DFT results

Q: What does DFT (PBEsol) give for orthorhombic PtFrH2 (space group Cmcm)?
A: The bulk modulus is 20 GPa.

Q: What does DFT (r2SCAN) give for wurtzite BeO (space group P63mc) (+2.4% uniaxial strain along [1-100])?
A: The mean transverse normal strain is -0.428 %.

Task: estimate the optB88-vdW result for tetragonal Ag2Ca2SeTeF2 (space group P4mm) (on the lattice of Sr2Ag2SeTeF2).
Answer: calculated Eg^dir 0.712 eV

Task: estimate the DFT (r2SCAN) result for rhombohedral CaLi2Na2P2 (space group R-3m) (-0.8% uniaxial strain along [1-100]) (remark: without LO-TO splitting).
Answer: highest Γ-point phonon frequency 419 cm-1

Task: estimate the DFT (PBEsol) result for trigonal Cd2BeSe3 (space group P3m1).
Answer: V/N 24 Å^3/atom

Task: estimate the PET-OMat-S (machine-learned potential) result for rhombohedral ordered PbS0.2Se0.4Te0.4 (space group R3m).
Answer: ΔHf -0.5 eV atom⁻¹

Q: What does DFT (PBEsol) give for Ru2Ni (space group I4/mmm)?
A: The wavenumber of the lowest-lying optical phonon at the Brillouin zone centre (negative if imaginary) is 178.6 cm-1, the phonon resistivity ρph perpendicular to c at T = 300 K is 9.667 μΩ-cm, the ρc (phonon-limited, 300 K) is 16.16 μΩ-cm and the electron mean free path at 300 K is 5.141 nm.

Task: estimate the DFT (PBEsol) result for cubic Au4PdCa (space group F-43m).
Answer: DOS near EF (about ±0.2 eV) 0.215 states/eV per atom, GH 43.10 GPa, E_Hill 116.2 GPa, stiffness matrix element C11 169.5 GPa, stiffness matrix element C12 106.1 GPa and stiffness matrix element C44 52.97 GPa

Task: estimate the hybrid DFT (HSE06) result for rhombohedral Ra4As3PH4 (space group R3m) (remark: doubtful: it includes the strain energy of another functional's geometry).
Answer: mixing energy relative to RaAsH and RaPH in the R3m structure 1.933 meV atom⁻¹

Task: estimate the DFT (r2SCAN) result for trigonal VNb2HfN4 (space group P3m1).
Answer: V/N 10 Å^3/atom

As measured, unstrained Pb2O3 (P21/c) has a density of 10.05 g/cm³ (298 K).
Task: estimate the DFT (r2SCAN) result for monoclinic Pb2O3 (space group P21/c) (+1% uniaxial strain along [100]).
Answer: a-axis length 7.677 angstrom, lattice parameter b 5.658 angstrom, c lattice constant 7.862 angstrom, ρ 9.777 g/cm³, average distance from each atom to its closest neighbor 2.185 angstrom and min. Pb–1NN distance 2.119 angstrom

Task: estimate the hybrid DFT (HSE06) result for orthorhombic Al2GaCuLa (space group Imm2).
Answer: calculated band gap Eg 0.0 eV